First-principles data

rock-salt ScN [Fm-3m], (0 0 1) surface, d_slab = 11.2 Å by vdW-DF2 → ionization potential (IP) 3.7 eV
AlIn2P3 [I-4m2], (1 0 0) surface, d_slab = 6.1 Å by HSE06@PBE → ionization potential (IP) 5.7 eV
hexagonal diamond Si [P63/mmc], (10-10) surface, H-terminated 16.6 Å slab by revTPSS → ionization potential (IP) 4.5 eV
CdZnS2 [P3m1], (11-20) surface, 3.9 Å film by PBE0@PBE → ionization potential (IP) 7.4 eV